{"compound": "hydroxylated α-Al₂O₃(0001) (15.3 bridging OH/nm²)", "system": "band of the O-H stretch of weakly hydrogen-bonded OH bonded to two Al (2 modes per cell) at the reacting site before the step O-H* + (O)2MoF4* → (O)3MoF3* + HF (earlier: MoF6 binds at O-H and loses F as HF, then the grafted group loses F as HF to another O-H), computational cell 1.4 nm² in area", "method": "r2SCAN+rVV10", "remark": "such values missed their lab check in r2SCAN+rVV10; rough for a hydrogen-bonded group", "0→1 transition wavenumber (Morse oscillator estimate) [cm-1]": 3609}
{"compound": "TS1 (aqueous Si–O cleavage by HF₂⁻, Si(GeH₃)₃-OH cluster model of SiGe)", "system": "3 further explicit waters, etchant at 1 mol/L, associative path; at this point: Si-F forms and 2 H transfers", "method": "B3LYP-D4/C-PCM", "length of the Si–O bond to the leaving group [Å]": 1.716, "magnitude of the imaginary vibrational frequency [cm-1]": 195, "r(Si–F, forming) [Å]": 2.603, "angle between the forming bond and the leaving-group bond [degrees]": 173}